Simulation summary

Mo2IrO6 (P-3m1, no. 164), at 5 GPa
functional: DFT (LDA)
remark: not the ground state
magnetization M: 0.40 μ_B/atom